Simulation summary

Crystal, Symmetry, Method, Remark, Formation energy per atom [eV/atom]
KZn4P3, #166, TPSS, doubtful: it includes the strain energy of another functional's geometry, -0.27
BaSrGe, #216, PBEsol, -, -0.48
Zr2Te, #164, PBEsol, -, -0.49
MgZnSi, #189, revTPSS, -, 0.01
LaAu2Ga2, #139, SOGGA, -, -0.68
CsInS2, #119, PET-OMAD-S (machine-learned potential), -, -0.95
SrAu2GaSn, #44, r2SCAN-L, -, -0.53
CuAgWS4, #23, vdW-DF3-opt1, -, -0.46